[PET-OMAD-S (machine-learned potential)] ordered In₀.₆Al₀.₄As₀.₈Sb₀.₂ (space group Imm2) (remark: without LO-TO splitting): highest-frequency Γ mode without LO–TO splitting = 341 cm^-1
[DFT-PBEsol] Ga₇Te₁₀ (space group R32), Au replacing Te (site 2 of 5), sublattice concentration 1/20 (remark: doubtful): substitution energy = 1.34 eV